crystal; case; functional; remark; cant angle of the chains from the surface normal [deg]
(111) face of bare rhodium; ordered monolayer of the thiol C11H24S (R-SH → RS* + ½ H2, R = undecyl), 1-molecule cell, 5.36 molecules/nm²; rev-vdW-DF2; "this kind of calculation missed its lab check; such tilts were far too large"; 2
(110) face of bare tungsten; ordered monolayer of the thiol C11H25NS (R-SH → RS* + ½ H2, R = 11-aminoundecyl), 1-molecule cell, 4.72 molecules/nm²; rev-vdW-DF2; "this kind of calculation missed its lab check; such tilts were far too large"; 36